Computed values

ZrHf3N3 (space group R3m), As_N defect (site 3 of 3), 1 in 12
functional: r²SCAN
lattice constant a: 3.259 Å
lattice constant c: 32.03 Å
mean distance from the doped site to its 6 nearest neighbours: 2.509 Å
change in volume per atom: 4.707 %

Sc6SiAs2Se3 (space group C2/m), neutral Se vacancy (site 2 of 2), 36-atom cell
functional: r²SCAN
density of states within about 0.4 eV of the Fermi level: 0.350 states/eV per atom

Ta3Ni (space group Pm-3n), Sc substituting for Ta, 1 in 24
functional: GGA-PBEsol
density of states within about 0.4 eV of the Fermi level: 0.899 states/eV per atom

Pt3Si (space group C2/m), Au_Si defect, 1 in 8
functional: r²SCAN
substitution energy: 3.10 eV

Zn5S2SeTe2 (space group Cm), (010) surface, 6.0 Å film
functional: HSE
ionization potential: 6.17 eV

ZrBaP2 (space group R-3m), (11-20) surface plane, 7.8 Å film
functional: HSE12s
computed band gap: 0.77 eV

InAl5P6 (space group C222)
functional: r²SCAN
computed widest gap near the Fermi level: 1.943 eV
computed gap between filled and empty levels: 1.943 eV

MnMoNbTa (space group F-43m)
functional: HSE
density of states within about 0.2 eV of the Fermi level: 0.695 states/eV per atom
mean Fermi velocity: 5.296 10⁵ m/s